Simulation summary

Formula; Space group; System; Theory; Result
calcium osmium silicide (CaOsSi₂); Cmcm, No. 63; -; r²SCAN; "shear modulus of elasticity 34 GPa; Young's modulus (Y) 90.1 GPa"
BaSb₂As; C2, No. 5; -; r2SCAN+rVV10; bulk elastic modulus 35 GPa
thallium gallium chloride (Tl₂GaCl₉); C222₁, No. 20; (010) face; HSE06, with the vacuum from r2SCAN+rVV10; E_vac − E_CBM (HSE06, most stable face) 6.77 eV
lithium samarium sulfide (LiSmS₂); C2/m, No. 12; -; r2SCAN+rVV10; heat of formation -2.05 eV atom⁻¹